Calculated properties

PbBiO(AsO4) in C2/m; r2SCAN; ρ_calc 7.86 g/cm^3; ΔE vs. competing phases 14 meV per atom; cohesion energy 4.16 eV per atom
KCuTe in P63/mmc; r2SCAN+rVV10; ρ_calc 4.56 g/cm^3; ΔE vs. competing phases -3 meV per atom; cohesion energy 3.20 eV per atom
B6O in #166; r2SCAN+rVV10; ρ_calc 2.63 g/cm^3; ΔE vs. competing phases -42 meV per atom; cohesion energy 6.57 eV per atom; vs lab value: density 2.601 g/cm³
Hf2ZrB6 in P6/mmm; r2SCAN; ρ_calc 9.45 g/cm^3; ΔE vs. competing phases -1 meV per atom; cohesion energy 7.24 eV per atom; DOS at the Fermi level 0.09 per eV per atom
Zr2AuSb3 in P-4m2; r2SCAN+rVV10; ρ_calc 9.03 g/cm^3; ΔE vs. competing phases 23 meV per atom; cohesion energy 4.66 eV per atom; DOS at the Fermi level 0.51 per eV per atom
Nb5Ga13 in #65; r2SCAN; ρ_calc 7.96 g/cm^3; ΔE vs. competing phases -6 meV per atom; cohesion energy 4.19 eV per atom; DOS at the Fermi level 0.29 per eV per atom
Zn2PtO4 in #74; r2SCAN; ρ_calc 8.26 g/cm^3; ΔE vs. competing phases 13 meV per atom; cohesion energy 4.05 eV per atom
cubic SmH2; r2SCAN; ρ_calc 6.53 g/cm^3; DOS at the Fermi level 0.235 per eV per atom; vs lab value: density 6.52 g/cm³
La2Pd12Si7 in P-3; r2SCAN; ρ_calc 8.57 g/cm^3; ΔE vs. competing phases 0 meV per atom; cohesion energy 5.08 eV per atom; DOS at the Fermi level 0.33 per eV per atom
BaSbTe3 in P212121; r2SCAN+rVV10; ρ_calc 6.00 g/cm^3; ΔE vs. competing phases -21 meV per atom; cohesion energy 3.44 eV per atom
Ca7AuV8O16 in #12; HSE06; ρ_calc 5.03 g/cm^3; ΔE vs. competing phases 143 meV per atom
Ca2CuO2Cl2 in #139; r2SCAN+rVV10; ρ_calc 3.72 g/cm^3; ΔE vs. competing phases -3 meV per atom; cohesion energy 4.82 eV per atom
Rb2TeSe4 in C2/m; r2SCAN+rVV10; ρ_calc 4.55 g/cm^3; cohesion energy 2.88 eV per atom
Al2MoO6 in P42/mnm; r2SCAN; ρ_calc 4.73 g/cm^3; ΔE vs. competing phases 60 meV per atom; cohesion energy 6.03 eV per atom
ordered ScMg1.5Hg1.5 in #193; r2SCAN; ρ_calc 7.03 g/cm^3; ΔE vs. competing phases 56 meV per atom; cohesion energy 2.15 eV per atom; DOS at the Fermi level 0.58 per eV per atom
Nb4SiB in #124; r2SCAN; ρ_calc 7.58 g/cm^3; ΔE vs. competing phases 42 meV per atom; cohesion energy 6.70 eV per atom; DOS at the Fermi level 0.44 per eV per atom
CaMgS2 in #166; r2SCAN+rVV10; ρ_calc 2.66 g/cm^3; ΔE vs. competing phases 27 meV per atom; cohesion energy 4.61 eV per atom
Hf2Mn3Ni in #166; r2SCAN; ρ_calc 10.39 g/cm^3; ΔE vs. competing phases 13 meV per atom; cohesion energy 4.77 eV per atom; DOS at the Fermi level 0.66 per eV per atom
Ni3Pt4 in #146; PBEsol; ρ_calc 17.13 g/cm^3; ΔE vs. competing phases 33 meV per atom; DOS at the Fermi level 1.64 per eV per atom
La16Pd31B32C16Bi in #121; r2SCAN; ρ_calc 7.97 g/cm^3; ΔE vs. competing phases 68 meV per atom; cohesion energy 5.88 eV per atom; DOS at the Fermi level 0.35 per eV per atom
PrMgGe in #139; r2SCAN; ρ_calc 5.38 g/cm^3; ΔE vs. competing phases -20 meV per atom; DOS at the Fermi level 0.50 per eV per atom
Ba2Ag2Te3 in C2/m; r2SCAN+rVV10; ρ_calc 6.09 g/cm^3; cohesion energy 3.85 eV per atom
Cu2HgSiSe2S2 in #5; r2SCAN; ρ_calc 5.77 g/cm^3; ΔE vs. competing phases 21 meV per atom; cohesion energy 3.41 eV per atom
RhCu2Zn5 in #139; r2SCAN+rVV10; ρ_calc 9.05 g/cm^3; ΔE vs. competing phases 8 meV per atom; cohesion energy 3.06 eV per atom; DOS at the Fermi level 0.26 per eV per atom